Simulation summary

Within PBEsol on r2SCAN+rVV10 geometries, a freestanding (110)-oriented tetragonal HfO2 (P42/nmc) thin film with a thickness of 12 cation layers (indexed on a 3.6 × 3.6 × 5.2 Å cell, bare) (remark: not checked against measurements; it may have no barrier to the lower form; only metastable) is found to have a surface energy σ (mean of both faces) of 1.69 J/m^2, an energy above the bulk monoclinic (P21/c) polymorph of 363.7 meV per cation and a magnitude of the vacuum-level offset between the two faces of 0.01 eV.

Within one-shot HSE06 on r2SCAN+rVV10 orbitals and geometries, a free-standing (111) film of 5 cation layers cut from monoclinic (P21/c) Hf0.5Zr0.5O2 (Hf and Zr in alternate planes, with 1 × (3 O replaced by 2 N) on each face per 49 Å² cell) (remark: not checked against measurements) is found to have a surface energy σ (mean of both faces, relative to the crystal and free NH3 and H2O at 0 K) of 2.87 J/m^2, a relative energy ΔE with the bulk m-phase (P21/c) and isolated NH3 and H2O at 0 K as reference states of 877.5 meV per cation, a formation energy from the clean slab per 2 N substituted for 3 O (NH3 consumed, H2O released, negative if exothermic) of 4.819 eV and a Δ(E_vac − E_VBM) relative to the bare film (bulk VBM, mean of the two faces) of -0.73 eV.

Within one-shot HSE06 on r2SCAN+rVV10 orbitals and geometries, a free-standing (001) slab of polar orthorhombic (Pca21) ZrO2 with 12 cation layers (polar axis c, with 1 × (OH⁻ added on the positive face and H⁺ added on the negative face) per 27 Å² cell) (remark: not checked against measurements) is found to have a surface energy σ (mean of both faces, relative to the crystal and free H2O at 0 K) of 1.19 J/m^2, an energy with respect to the bulk monoclinic (P21/c) phase and isolated H2O at 0 K of 227.8 meV per cation and a total energy of the corresponding bulk phase relative to the bulk m-phase (P21/c) of 62.4 meV per cation.